Simulation summary

| Formula | Case | Functional | Remark | log10(k/s⁻¹) from the adsorbed state at 250 °C |
|---|---|---|---|---|
| non-crystalline HfO2 with 6.7 surface OH groups per square nanometer | reaction GeH4 → GeH3* + H*, in-plane cell area 1.19 nm², pressure of the gas 10 Pa | transition-state theory on rev-vdW-DF2//r2SCAN+rVV10 | this method missed its lab check on sticking probabilities; one patch of a glass that a learned potential made; with estimated vibrations | -3.3 |